Computed values

| formula | symmetry | system | theory | remark | result |
|---|---|---|---|---|---|
| Mn2FeGa | F-43m | - | PBEsol+DMFT | - | max. long-lived d moment (PM state) 2.452 Bohr magnetons; largest instantaneous d-shell moment m_inst 2.891 Bohr magnetons |
| Zr2Ta2MoC5 | Cm | substitutional phosphorus on the carbon site (next to 6 Ta), site fraction 1/15 | PBEsol+DMFT | - | max. long-lived d moment (PM state) 0.174 Bohr magnetons; largest instantaneous d-shell moment m_inst 1.754 Bohr magnetons |
| ZrNb2MoS8 | P3m1 | Cr substituting for Nb (site 1 of 2), 1 in 6 | PBEsol+DMFT | - | max. long-lived d moment (PM state) 2.024 Bohr magnetons; largest instantaneous d-shell moment m_inst 2.633 Bohr magnetons |
| Mn2CoSi | I4/mmm | neutral Co vacancy, 32-atom cell | PBEsol+DMFT | - | max. long-lived d moment (PM state) 2.955 Bohr magnetons; largest instantaneous d-shell moment m_inst 3.249 Bohr magnetons |
| Cs2V5O13 | I4mm | - | PBEsol+DMFT | - | max. long-lived d moment (PM state) 0.887 Bohr magnetons; largest instantaneous d-shell moment m_inst 1.623 Bohr magnetons |
| HfFe4Pt | F-43m | - | PBEsol+DMFT | - | max. long-lived d moment (PM state) 1.589 Bohr magnetons; largest instantaneous d-shell moment m_inst 2.268 Bohr magnetons |
| V3S5 | P1 | neutral sulfur vacancy (site 1 of 10), 32 atoms per supercell | PBEsol+DMFT | - | max. long-lived d moment (PM state) 2.421 Bohr magnetons; largest instantaneous d-shell moment m_inst 2.715 Bohr magnetons |
| Ti4CuNiAl6 | P-3m1 | - | PBEsol+DMFT | - | max. long-lived d moment (PM state) 0.404 Bohr magnetons; largest instantaneous d-shell moment m_inst 1.688 Bohr magnetons; ratio of the quasiparticle effective mass to the band mass 1.326 |
| MnNi5AlGa | Fmm2 | - | PBEsol+DMFT | - | max. long-lived d moment (PM state) 3.528 Bohr magnetons; largest instantaneous d-shell moment m_inst 3.689 Bohr magnetons |
| H2MnAsO5 | C2/c | neutral As vacancy, 36-atom cell | PBEsol+DMFT | not the ground state | max. long-lived d moment (PM state) 3.359 Bohr magnetons; largest instantaneous d-shell moment m_inst 3.539 Bohr magnetons |
| CrRh3 | Pm-3m | - | PBEsol+DMFT | - | max. long-lived d moment (PM state) 1.993 Bohr magnetons; largest instantaneous d-shell moment m_inst 2.835 Bohr magnetons; ratio of the quasiparticle effective mass to the band mass 2.889 |
| zircon-type LuVO4 | I41/amd | Ni substituting for V, 1 in 6 | PBEsol+DMFT | - | max. long-lived d moment (PM state) 0.651 Bohr magnetons; largest instantaneous d-shell moment m_inst 1.399 Bohr magnetons |
| Pd3C | R-3c | - | PBEsol+DMFT | - | max. long-lived d moment (PM state) 0.015 Bohr magnetons; largest instantaneous d-shell moment m_inst 0.827 Bohr magnetons; ratio of the quasiparticle effective mass to the band mass 1.049 |
| CaCoNiGe2 | I-4m2 | neutral cobalt vacancy, 25 atoms per supercell | PBEsol+DMFT | - | max. long-lived d moment (PM state) 0.319 Bohr magnetons; largest instantaneous d-shell moment m_inst 1.423 Bohr magnetons |
| Ta2NbV2N5 | P3m1 | neutral vanadium-on-tantalum antisite (site 1 of 2), 40 atoms per supercell | PBEsol+DMFT | - | max. long-lived d moment (PM state) 0.078 Bohr magnetons; largest instantaneous d-shell moment m_inst 1.687 Bohr magnetons |
| NiAu2 | C2/m | - | PBEsol+DMFT | - | max. long-lived d moment (PM state) 0.394 Bohr magnetons; largest instantaneous d-shell moment m_inst 1.014 Bohr magnetons; ratio of the quasiparticle effective mass to the band mass 2.365 |
| MnFeCoNi | I-4m2 | (100) surface plane, 3.5-Å-thick slab | PBEsol+DMFT | - | max. long-lived d moment (PM state) 3.905 Bohr magnetons; largest instantaneous d-shell moment m_inst 3.989 Bohr magnetons |
| Zr2Ti4CrN7 | I4/mmm | substitutional manganese on the titanium site (site 1 of 2), dopant: Mn, 25% | PBEsol+DMFT | not the ground state | max. long-lived d moment (PM state) 4.409 Bohr magnetons; largest instantaneous d-shell moment m_inst 4.484 Bohr magnetons |
| RuIrO4 | I4_1md | neutral ruthenium vacancy, 24 atoms per supercell | PBEsol+DMFT | - | max. long-lived d moment (PM state) 0.723 Bohr magnetons; largest instantaneous d-shell moment m_inst 1.753 Bohr magnetons |
| TiAgIn | C2/m | (001) surface, 9.6 Å film | PBEsol+DMFT | doubtful: a label or description may not fit the structure that was computed | max. long-lived d moment (PM state) 0.886 Bohr magnetons; largest instantaneous d-shell moment m_inst 1.842 Bohr magnetons; ratio of the quasiparticle effective mass to the band mass 1.724 |
| β-magnesium molybdate | - | substitutional copper on the magnesium site (site 1 of 2), site fraction 1/4 | PBEsol+DMFT | - | max. long-lived d moment (PM state) 0.931 Bohr magnetons; largest instantaneous d-shell moment m_inst 0.985 Bohr magnetons |
| Ti2Mn2Rh2GaAl | P-4m2 | neutral gallium vacancy, 32 atoms per supercell | PBEsol+DMFT | - | max. long-lived d moment (PM state) 2.838 Bohr magnetons; largest instantaneous d-shell moment m_inst 3.152 Bohr magnetons |
| Sc3MnS4 | Pm-3m | - | PBEsol+DMFT | - | max. long-lived d moment (PM state) 3.935 Bohr magnetons; largest instantaneous d-shell moment m_inst 3.998 Bohr magnetons |
| Mn2GeI6 | P-31m | neutral manganese vacancy, 27 atoms per supercell | PBEsol+DMFT | not the ground state | max. long-lived d moment (PM state) 4.851 Bohr magnetons; largest instantaneous d-shell moment m_inst 4.866 Bohr magnetons |
| Cr3GaC2 | P63/mmc | - | PBEsol+DMFT | - | max. long-lived d moment (PM state) 0.723 Bohr magnetons; largest instantaneous d-shell moment m_inst 2.058 Bohr magnetons |
| CaTi2O4 | Cmcm | substitutional scandium on the calcium site, site fraction 1/6 | PBEsol+DMFT | - | max. long-lived d moment (PM state) 0.520 Bohr magnetons; largest instantaneous d-shell moment m_inst 1.469 Bohr magnetons |
| RbVBr3 | - | (10-10) slab, about 13 Å thick, with potassium in place of the outermost rubidium | PBEsol+DMFT | - | max. long-lived d moment (PM state) 2.954 Bohr magnetons; largest instantaneous d-shell moment m_inst 3.046 Bohr magnetons |
| Co4B6O13 | I-43m | substitutional sulfur on the oxygen site (4-fold site), site fraction 1/26 | PBEsol+DMFT | not the ground state | max. long-lived d moment (PM state) 2.881 Bohr magnetons; largest instantaneous d-shell moment m_inst 2.902 Bohr magnetons |
| NiHfP2 | P4/nmm | Al substituting for Ni, 1 in 8 | PBEsol+DMFT | - | max. long-lived d moment (PM state) 0.026 Bohr magnetons; largest instantaneous d-shell moment m_inst 0.963 Bohr magnetons |
| PdCoSb4 | P2_1/c | - | PBEsol+DMFT | - | max. long-lived d moment (PM state) 0.093 Bohr magnetons; largest instantaneous d-shell moment m_inst 1.348 Bohr magnetons; ratio of the quasiparticle effective mass to the band mass 1.095 |
| BaSrMnO4 | I4mm | substitutional iron on the manganese site, site fraction 1/4 | PBEsol+DMFT | - | max. long-lived d moment (PM state) 3.775 Bohr magnetons; largest instantaneous d-shell moment m_inst 3.910 Bohr magnetons |
| C15 TaCo2 | Fd-3m | - | PBEsol+DMFT | - | max. long-lived d moment (PM state) 0.269 Bohr magnetons; largest instantaneous d-shell moment m_inst 1.499 Bohr magnetons |